FeMo2Mn (F-43m) was studied in AM05, where its density of states within about 0.2 eV of the Fermi level equals 0.996 states/eV per atom, its mean Fermi velocity equals 2.628 10⁵ m/s, its spin polarisation near the Fermi level equals 43.83 % and its largest spin moment on one atom equals 1.822 μB.

Within rev-vdW-DF2, GaBNAs (Amm2) (in the AlBNAs lattice) is found to have a theoretical band gap of 1.42 eV.

FeCeGe3 (I4mm) (P = 7.5 GPa) was studied in PBEsol (remark: doubtful: the average over energy may be far from the value at the Fermi level itself, and can even change the other way), where its density of states within about 0.2 eV of the Fermi level equals 0.917 states/eV per atom.

alpha-zinc pyrovanadate (uniaxial [001] strain of -1.5%) was studied in MS-PBEl (remark: doubtful: the cell may not be fully relaxed), where its energy relative to the unstrained cell equals 0.769 meV/atom.